First-principles data

Compound & Space group & Method & Bulk modulus B [GPa] \\
\hline
orthorhombic Na2SiO3 & Cmc21 & PBE & 61 \\
tetragonal Zn4CsAs3 & P4/mmm & r2SCAN+rVV10 & 42 \\